We ran harmonic transition-state theory on r2SCAN+rVV10//rev-vdW-DF2 on Mo(NH2)I4* decomposition to Mo(NH2)I3* + I* over Mo/N-terminated β-Mo2N(001) (remark: the same calculation in rev-vdW-DF2 missed its lab check on barriers; the program warned about an electronic state; close to its periodic image, so may depend on the cell's size; may include the slab's own magnetism; no saddle, as the path falls straight to the products) and found that its log10 of the backward rate constant in s⁻¹ (300 °C, per site at unit coverages) is 0.3.
We ran r2SCAN+rVV10 on the reaction Ru(chd)(CO)3 → C9H7O3Ru* + H* (by C-H scission; Ru(chd)(CO)3 = tricarbonyl(1,3-cyclohexadiene)ruthenium) on a-MoO3 with 4.1 OH/nm² (Mo native oxide model) (slab cell with a surface area of 1.46 nm²) (remark: one patch of a glass that a learned potential made) and found that its length of the new H-O bond in the product is 1.00 Å and its length of the new C-O bond in the product is 1.56 Å.
We ran scalar-relativistic r2SCAN on the Sc + Co system (two neutral atoms in free space) (screened-to-unscreened ratio of the internuclear potential, for the lowest state found) (remark: not checked against measurements; r2SCAN's free Co atom has a configuration that isn't the lowest in CCSD(T)) and found that its screening function (0.8 Å apart) is 0.0155, its screening function (0.9 Å apart) is 0.0100, its screening function (1 Å apart) is 0.00642, its screening function (1.1 Å apart) is 0.00390, its screening function (1.2 Å apart) is 0.00214 and its screening function (1.3 Å apart) is 0.000969.
We ran scalar-relativistic PBE0 on the Be + V system (two neutral atoms in free space) (lowest state found, head-on (180° c.m. scattering), c.m. energies) (remark: not checked against measurements) and found that its distance of closest approach (at 1 eV) is 1.700 Å, its distance of closest approach (at 3 eV) is 1.491 Å, its distance of closest approach (at 10 eV) is 1.150 Å, its distance of closest approach (at 30 eV) is 0.902 Å, its distance of closest approach (at 100 eV) is 0.672 Å and its distance of closest approach (at 300 eV) is 0.4606 Å.
We ran DD-r2SCAN + one-dimensional multiphonon theory with HSE06 coupling on the H(i)–N(C) pair in 4H-SiC (quasi-cubic C site, spin moment 0 μB in charge state +2 and 1 μB in charge state +1) (remark: a lower electronic state was found; it has rearranged away from the named sites; one charge is never the lowest (negative U); the pair isn't bound at some charges; one vibration describes it poorly; such values missed their lab check badly, and real capture can be far faster) and found that its direct multiphonon capture cross-section at 300 K (hole capture at charge +1) is 1.1e-19 cm².
We ran DFT-r2SCAN on Zr on Hf's site next to interstitial H in monoclinic HfO2 [P21/c] (net spin 0 μB at charge +1 and 1 μB at charge 0) (remark: one charge is never the lowest (negative U); such energies were too low in their lab check) and found that its vertical photoionization energy (electron release from charge 0) is 1.13 eV.
We ran HSE06 on r2SCAN+rVV10 geometries on a polar o-phase (Pca21) ZrO2 (001) film with 6 layers of metal ions and vacuum on both sides (polar c direction, ε∥ = -3% (biaxial), both faces bare, their signs taken from the polarization as cut) (remark: not checked against measurements; the film left that phase as it relaxed, and what it became depends on the search; the k-mesh can miss a band edge) and found that its ionisation energy (polarization's positive face) is 8.52 eV, its ionisation energy (polarization's negative face) is 8.52 eV, its electron affinity (polarization's positive face) is 3.35 eV, its electron affinity (polarization's negative face) is 3.35 eV and its calculated band gap (counting any surface states) is 5.17 eV.
When the reaction Si-O + NH3 → Si-NH2 + H-O of one molecule with one Si-O bond in a-SiOCN (11 at.% H, Si40O40N18C10H14 supercell) (at one 1.65 Å bond selected for low transition-state and product energies, attacked Si coordinated by 2 O and 2 N, leaving O by 2 Si, Si–O–Si angle 134°) is calculated with r2SCAN+rVV10 (remark: the glass is a bond-switching model), the calculated gap of the cell at Γ (before the molecule comes) is 4.34 eV, the calculated gap of the cell at Γ (with the molecule beside it, before it reacts) is 4.34 eV, the calculated gap of the cell at Γ (at the transition state) is 4.31 eV and the calculated gap of the cell at Γ (in the product) is 4.42 eV.
When the cyclo[CH2CH2CH2CH2CH2](a) → cyclo[CH2CH2CH2CH2CH](a) + H(a) step on a RuAl(100) slab with Al termination is calculated with optB88-vdW//rev-vdW-DF2 (remark: not checked against measurements), the reaction energy (each species adsorbed separately) is -0.05 eV.
When the Si–N bond-breaking reaction between NH2O⁻ and a cluster mimicking silicon nitride (Si(NH2)2(OH)-NHSiH3) under aqueous conditions (plus 3 explicit H2O, etchant conc. 1 M, proceeding associatively) is calculated with PBE0-D3(BJ)/SMD//B3LYP-D4 (remark: this method missed its lab check; the change with temperature is unreliable; ωB97M-V's Si-N barriers are far below those from measured etch rates), the log10 of the Eyring rate per bond in s⁻¹ (80 °C, 1 mol/L of etchant) is 3.0.
When the reaction H2O* + Cl* → HCl* + OH* on Si-terminated MnP-type RhSi(011) (axes b < a < c) is calculated with harmonic transition-state theory on r2SCAN+rVV10//rev-vdW-DF2 (remark: the same calculation in rev-vdW-DF2 missed its lab check on barriers; a lower minimum lies just before the saddle), the log10 of the forward rate constant in s⁻¹ (200 °C, per site at unit coverages) is 8.5, the log10 of the forward rate constant in s⁻¹ (300 °C, per site at unit coverages) is 9.1 and the log10 of the forward rate constant in s⁻¹ (400 °C, per site at unit coverages) is 9.6.
We ran HSE06 on r2SCAN+rVV10 geometries on cubic rocksalt (B1) ZnO with sodium and aluminum substituting 16.7% and 16.7% of the cations, respectively (zero stress, one Zn32Na8Al8O48 special quasirandom structure (SQS)) (remark: not checked against measurements) and found that its highest filled level relative to the wurtzite phase's (aligned at the anions) is -0.66 eV and its lowest empty level relative to the wurtzite phase's (aligned at the anions) is 0.45 eV.
When the reaction Ni(iPr-amd)2* → Ni(iPr-amd)* + iPr-amd* on Al/Ni-terminated NiAl(110) precovered with 0.6 iPr-amd per nm² (1.64 nm² cell, iPr-amd: N,N'-diisopropylacetamidinate) is calculated with RPBE//rev-vdW-DF2 (remark: the barrier may be far too high, as the top wasn't joined to the reactant; any barrier to entering the layer is left out; no saddle, as the path falls straight to the products), the energy of the proposed path's top relative to the gas-phase reactant is 3.09 eV.
We ran HSE06 on r2SCAN+rVV10 geometries on orthorhombic Pca2₁ Hf0.5Zr0.5O2 ((001) film, 0% biaxial strain, Hf16Zr16O64 SQS cell, homogeneous polarization switching via the tetragonal phase) and found that its calculated band gap (at the transition state) is 6.08 eV.
When cleavage along the (311) plane of cubic Al2MgO4 [Fd-3m] (spinel structure, a cut that shares one atomic plane's atoms between the two sides, with O outermost on both sides) is calculated with DFT-r2SCAN (remark: may depend on the slab's thickness; this cut was chosen for its relaxed work, and a flat one may break fewer bonds), the largest atomic magnetic moment (rigidly separated, far apart) is 0.32 μB.
When an In atom (bonded to 5 O; 3.21 Å from the defect) at an O vacancy holding two H (charge +2; as one H on metal and a hydroxyl; the missing O was bonded to 2 In, 1 Ga and 1 Zn; nearest metals In at 1.6 Å, Ga at 2.4 Å, In at 2.5 Å, Zn at 2.8 Å and In at 3.7 Å) in amorphous InGaZnO_x (In/Ga/Zn molar ratio 4/1/1) is calculated with LAK on r2SCAN geometries (remark: such values missed their lab check, which had only other elements; a learned potential made the glass), the quadrupole coupling C_Q of ¹¹⁵In is 283 MHz.